DFT results

When NdBi2O4Cl (P4/mmm) is calculated with r²SCAN, the magnetic moment per atom is 0.38 Bohr magnetons per atom.
We ran GGA-PBEsol on Ba2MnZn2As2O2 (I4/mmm) (spins alternating (101) planes) and found that its magnetic moment per atom is 0.00 Bohr magnetons per atom.
When Ni3Fe (Pmmn) (-2% biaxial strain in the (001) plane) is calculated with r²SCAN, the magnetic moment per atom is 1.25 Bohr magnetons per atom. In the lab, unstrained Fe0.25Ni0.75 (Pm-3m) shows a saturation moment per atom of 1.22 μB (single crystal, 300 K, atomically ordered, volume magnetization).
We ran PBEsol+SOC on Ti$_3$FeO$_6$ (Cmc2$_1$) and found that its magnetic moment per atom is 0.20 Bohr magnetons per atom.
When MnAuLi (I4mm) (120° magnetic spiral) is calculated with GGA-PBEsol, the magnetic moment per atom is 0.00 Bohr magnetons per atom.
We ran HSE on Zr$_4$Co$_5$Ag$_3$Sn$_4$ (P-43m) (remark: doubtful) and found that its magnetic moment per atom is 0.50 Bohr magnetons per atom.
When HfVCr$_2$N$_2$ (Amm2) (using the HfVMo$_2$N$_2$ cell parameters) is calculated with LDA, the magnetic moment per atom is 0.47 Bohr magnetons per atom.
We ran GAM on AgNiI$_4$ (C2) (under +3% shear between [010] and [100]) and found that its magnetic moment per atom is 0.00 Bohr magnetons per atom.